orthorhombic SrMgHfZrO6 [Pmm2, No. 25], under 2 GPa pressure by HSE06@PBE → calculated minimum direct band gap 4.844 eV
trigonal ScGe2SbSe5 [P3m1, No. 156], -2.25% (0001) biaxial strain by r2SCANh → calculated minimum direct band gap 1.145 eV